Relaxed structures from a DFT study of one added water molecule (whole or as two hydroxyls) in amorphous In-Ga-Zn oxide (In:Ga:Zn = 2:1:2)

They can include metastable forms and reference structures, such as a clean host or a free molecule. Learned potentials proposed many of the starting structures, and made any amorphous part.

A periodic cell (Ga14H2In28O92Zn28), relaxed in r2SCAN:
164
Lattice="12.6937 0 0 0 12.6937 0 0 0 12.6937" pbc="T T T"
Zn 12.248 4.321 0.121
O 7.81 6.04 0.141
O 9.947 0.353 0.216
In 10.554 9.196 0.293
Ga 5.743 6.55 0.421
Zn 6.904 10.009 0.427
O 8.813 10.535 0.503
O 0.376 12.597 0.588
O 3.902 6.695 0.839
O 2.821 1.811 1.189
In 2.764 4.914 1.176
In 1.145 10.688 1.22
Ga 4.654 2.139 1.292
O 2.592 9.147 1.316
In 11.528 1.188 1.449
O 5.783 11.299 1.39
O 4.664 3.961 1.5
Ga 9.071 12.02 1.613
In 8.14 2.859 1.744
O 11.876 5.108 1.807
In 12.238 7.245 1.772
O 12.043 9.757 1.812
O 10.093 7.814 1.874
In 8.314 6.731 2.038
O 1.587 6.596 2.135
O 7.947 0.795 2.159
O 6.221 6.393 2.246
O 10.165 2.732 2.327
In 3.999 10.714 2.342
O 5.165 1.113 2.728
Ga 2.96 7.806 2.728
O 10.545 12.238 2.783
Ga 6.434 12.387 2.83
O 2.167 11.533 2.888
O 2.142 3.904 2.974
Ga 10.724 4.351 3.03
O 0.002 1.547 3.122
In 1.995 1.813 3.052
O 4.508 8.888 3.077
O 7.15 3.725 3.235
O 7.985 11.302 3.151
In 5.274 4.765 3.393
O 9.33 5.497 3.396
Zn 11.351 10.511 3.499
O 7.811 8.132 3.699
In 0.938 5.356 3.771
O 3.79 6.409 3.873
O 12.175 7.041 3.867
In 5.813 7.634 4.043
In 9.145 0.495 4.126
Zn 10.218 7.327 4.065
O 5.119 11.6 4.072
O 1.953 8.575 4.365
O 11.907 4.207 4.524
In 8.406 9.904 4.625
Zn 1.783 10.723 4.616
Zn 11.918 2.221 4.703
O 10.334 9.204 4.674
O 4.952 3.128 4.774
In 4.772 0.948 4.885
O 7.137 0.952 4.913
O 2.676 1.149 4.907
Zn 6.962 2.934 4.977
Zn 0.023 8.535 5.041
O 10.063 2.015 5.14
O 6.326 5.871 5.12
O 12.54 10.612 5.097
Zn 8.224 5.554 5.232
O 9.351 11.778 5.67
O 1.301 5.753 5.803
O 9.959 6.233 5.809
In 2.998 7.341 5.767
In 4.914 10.454 5.915
O 4.932 8.316 5.96
O 7.035 10.392 6.132
O 0.055 1.324 6.242
O 2.898 10.831 6.162
O 8.043 3.856 6.3
Zn 4.302 3.903 6.383
In 11.882 5.451 6.367
Ga 1.867 1.615 6.481
In 7.389 12.505 6.645
Ga 9.552 2.847 6.652
O 12.049 7.673 6.673
In 11.16 11.222 6.708
O 5.184 12.53 6.73
O 2.416 3.301 6.928
O 3.799 5.704 6.922
H 12.164 1.213 7.029
Zn 5.817 6.831 7.014
O 7.895 7.705 7.178
In 10.029 7.757 7.225
O 5.519 2.599 7.315
O 10.874 3.847 7.437
Ga 2.106 5.048 7.489
Zn 1.913 10.129 7.645
O 2.19 8.2 7.679
O 8.496 1.76 7.813
H 5.181 1.897 7.887
O 9.99 9.746 7.915
O 10.999 0.154 8.074
O 2.308 0.894 8.098
In 7.739 9.599 8.079
O 0.064 10.744 8.148
O 6.421 5.433 8.233
Zn 0.439 7.588 8.247
O 0.517 5.609 8.321
Zn 4.007 12.388 8.349
In 7.154 3.462 8.364
O 8.118 11.802 8.442
O 5.915 10.419 8.833
Zn 7.997 6.451 8.921
Zn 0.998 12.311 8.896
Ga 9.484 0.626 8.95
O 10.092 6.503 9.01
O 4.843 7.404 9.092
O 2.706 11.187 9.146
Zn 2.28 2.608 9.21
O 2.897 4.6 9.292
In 10.492 4.33 9.438
Zn 3.059 7.952 9.409
Zn 11.324 9.974 9.388
O 5.389 0.494 9.6
O 0.469 3.205 9.729
In 4.827 5.358 9.651
O 8.428 4.463 9.77
O 7.541 8.195 9.816
O 12.161 8.242 9.771
Ga 6.742 11.933 9.779
O 10.406 2.147 10.081
O 5.831 3.366 10.076
In 1.131 5.16 10.433
In 5.662 8.958 10.373
O 8.419 0.332 10.527
O 0.479 0.457 10.595
Ga 12.174 2.034 10.681
Ga 10.994 7.064 10.687
O 3.148 1.923 10.806
Ga 4.984 1.916 10.757
O 1.964 7.104 10.824
O 11.602 5.288 10.991
O 3.703 9.113 10.999
Zn 2.792 10.796 11.006
O 10.838 10.674 11.156
Zn 0.714 8.513 11.296
O 6.467 11.041 11.4
Zn 7.267 4.472 11.474
O 5.646 5.607 11.526
O 9.72 8.102 11.451
Zn 7.962 7.497 11.592
Zn 9.226 11.632 11.552
Zn 12.31 11.744 11.648
Zn 9.219 1.791 11.675
O 1.003 10.322 11.771
In 2.032 0.871 12.222
O 1.447 4.511 12.38
Zn 3.091 7.995 12.425
Zn 5.189 12.178 12.393
O 5.465 1.423 12.485
O 11.988 2.442 12.473
O 8.161 3.1 12.457
O 12.107 7.707 12.462
O 6.286 8.323 12.475
O 3.275 11.874 12.538

A periodic cell (Ga14H2In28O92Zn28), relaxed in HSE06:
164
Lattice="12.6937 0 0 0 12.6937 0 0 0 12.6937" pbc="T T T"
Zn 12.258 4.328 0.112
O 9.954 0.361 0.235
O 7.821 6.055 0.157
In 10.554 9.191 0.297
Ga 5.757 6.547 0.409
Zn 6.913 10.023 0.415
O 8.83 10.541 0.522
O 0.39 12.592 0.594
O 3.918 6.677 0.799
O 2.821 1.775 1.216
In 2.761 4.948 1.183
In 1.137 10.674 1.224
Ga 4.643 2.138 1.304
O 2.596 9.144 1.322
In 11.538 1.19 1.446
O 5.775 11.291 1.4
O 4.627 3.953 1.531
Ga 9.083 12.026 1.627
In 8.163 2.838 1.755
O 11.864 5.125 1.791
In 12.225 7.241 1.769
O 12.032 9.77 1.807
O 10.085 7.815 1.87
In 8.306 6.743 2.046
O 1.582 6.615 2.144
O 7.96 0.789 2.179
O 6.217 6.386 2.239
O 10.181 2.751 2.318
In 3.997 10.708 2.336
O 5.189 1.117 2.73
Ga 2.93 7.829 2.765
O 10.537 12.249 2.804
Ga 6.436 12.382 2.829
O 2.164 11.48 2.885
O 2.101 3.936 2.955
Ga 10.724 4.371 3.015
O 0 1.554 3.114
In 1.975 1.87 3.056
O 4.478 8.904 3.119
O 7.153 3.708 3.223
O 7.981 11.304 3.163
In 5.293 4.76 3.387
O 9.326 5.509 3.386
Zn 11.332 10.509 3.502
O 7.767 8.149 3.675
In 0.926 5.381 3.777
O 3.789 6.416 3.867
O 12.171 7.051 3.854
In 5.787 7.622 4.027
Zn 10.219 7.328 4.064
O 5.11 11.607 4.063
In 9.137 0.469 4.152
O 1.937 8.554 4.39
O 11.896 4.222 4.511
In 8.379 9.891 4.618
Zn 1.758 10.71 4.621
Zn 11.894 2.231 4.686
O 10.3 9.203 4.66
O 4.954 3.126 4.767
In 4.763 0.947 4.866
O 7.136 0.935 4.926
O 2.677 1.189 4.892
Zn 6.96 2.92 4.972
O 10.048 2 5.144
O 6.325 5.873 5.1
Zn 0.005 8.526 5.058
O 12.513 10.597 5.111
Zn 8.227 5.54 5.218
O 9.333 11.752 5.678
O 1.282 5.745 5.803
O 9.958 6.241 5.806
In 3 7.339 5.774
O 4.923 8.31 5.949
In 4.895 10.441 5.869
O 7.01 10.37 6.127
O 0.059 1.373 6.232
O 2.895 10.81 6.151
O 8.046 3.854 6.287
Zn 4.304 3.893 6.382
In 11.874 5.451 6.362
Ga 1.868 1.63 6.476
Ga 9.553 2.855 6.649
In 7.353 12.464 6.627
O 12.031 7.656 6.683
In 11.138 11.212 6.719
O 5.166 12.518 6.707
O 2.429 3.304 6.94
O 3.787 5.705 6.902
H 12.166 1.206 7.001
Zn 5.814 6.81 6.993
O 7.898 7.712 7.184
In 10.02 7.745 7.235
O 5.538 2.6 7.311
O 10.863 3.872 7.435
Ga 2.111 5.046 7.491
Zn 1.913 10.13 7.65
O 2.187 8.2 7.687
O 8.514 1.805 7.836
H 5.211 1.89 7.869
O 9.979 9.736 7.916
O 10.987 0.165 8.037
O 2.304 0.899 8.085
In 7.738 9.594 8.08
O 0.053 10.755 8.147
O 6.415 5.419 8.225
Zn 0.438 7.572 8.246
O 0.534 5.602 8.327
Zn 4.001 12.399 8.344
In 7.159 3.463 8.366
O 8.098 11.824 8.42
Ga 9.486 0.639 8.929
Zn 7.985 6.448 8.914
O 5.951 10.399 8.87
Zn 1.002 12.317 8.902
O 10.085 6.501 9.007
O 4.847 7.377 9.111
O 2.702 11.193 9.144
Zn 2.291 2.611 9.218
O 2.916 4.615 9.297
In 10.483 4.334 9.436
Zn 3.066 7.931 9.412
Zn 11.321 9.97 9.39
O 5.393 0.485 9.603
In 4.848 5.34 9.665
O 0.497 3.213 9.753
O 8.428 4.468 9.767
O 7.547 8.184 9.818
O 12.153 8.236 9.767
Ga 6.752 11.933 9.782
O 10.433 2.171 10.081
O 5.828 3.351 10.063
In 1.149 5.165 10.435
In 5.672 8.925 10.368
O 8.466 0.324 10.51
O 0.485 0.465 10.604
Ga 12.193 2.047 10.692
Ga 10.988 7.061 10.675
O 3.15 1.91 10.814
Ga 4.984 1.911 10.755
O 1.954 7.113 10.823
O 11.603 5.293 10.971
O 3.726 9.105 10.994
Zn 2.803 10.778 11.003
O 10.855 10.675 11.164
Zn 0.693 8.51 11.296
O 6.508 11.082 11.418
Zn 7.303 4.466 11.49
O 5.686 5.596 11.519
O 9.732 8.102 11.455
Zn 7.975 7.507 11.602
Zn 9.247 11.636 11.57
Zn 9.237 1.792 11.665
Zn 12.334 11.739 11.653
O 1.02 10.313 11.785
In 2.049 0.855 12.235
O 1.456 4.544 12.385
Zn 3.1 8.002 12.43
Zn 5.207 12.192 12.402
O 5.451 1.441 12.49
O 11.999 2.443 12.482
O 8.172 3.083 12.476
O 12.101 7.714 12.477
O 6.295 8.329 12.468
O 3.294 11.878 12.514
